Formula, Case, Functional, Remark, "Uncorrected reaction energy for oxygen loss from the stoichiometric interface, referred to O₂ at 0 K [eV per O removed]"
a shorted capacitor of polar (Pca21) HfO2 (001) between Mo(110) electrodes, "8 cation planes thick, bcc Mo strained to fit the film, abrupt single-domain model, polarization counted from cubic fluorite, with 1 O removed for each outermost cation at its top interface, polarized away from the top interface", PBEsol with a finer k-mesh on r2SCAN+rVV10 geometries, not checked against measurements; an energy is sensitive to the k-mesh; includes any change in the interface's reconstruction, 4.31
a shorted capacitor of polar (Pca21) Hf0.5Zr0.5O2 (111) between Rh(111) electrodes, "6 cation planes thick, ordered alloy, fcc Rh strained to fit the film, abrupt single-domain model, polarization counted from cubic fluorite, with 1/2 O removed for each outermost cation at its top interface, polarized away from the top interface", LDA on r2SCAN+rVV10 geometries, not checked against measurements; includes any change in the interface's reconstruction, 3.50
shorted metal-ferroelectric-metal structure of Pca2_1 ZrO₂(001) with Ti-terminated TiN(111) as top and bottom electrodes, "8 cation planes thick, rock-salt TiN strained to fit the film, abrupt single-domain model, polarization counted from cubic fluorite, with 1/2 O removed for each outermost cation at its top interface, polarized away from the top interface", r2SCAN+rVV10, not checked against measurements; includes any change in the interface's reconstruction, 5.50
a shorted capacitor of polar (Pca21) Hf0.5Zr0.5O2 (001) between Ta-ended TaN(111) electrodes, "8 cation planes thick, ordered alloy, rock-salt TaN strained to fit the film, abrupt single-domain model, polarization counted from cubic fluorite, with 1/2 O removed for each outermost cation at its top interface, polarized away from the top interface", PBEsol on r2SCAN+rVV10 geometries, not checked against measurements; an electrode reconstructed; an electrode reconstructed in the reference capacitor; includes any change in the interface's reconstruction, 4.88